First-principles data

Q: What does at 0 K, r2SCAN+rVV10 give for NaYSe2O6 (R3, No. 146)?
A: The largest linear electro-optic coefficient at constant strain is 4.70 pm/V, the maximum clamped electro-optic figure of merit n³r is 27.9 pm/V and the n³r^S/ε in the optimum orientation (ε ∥ applied field) is 2.60 pm/V.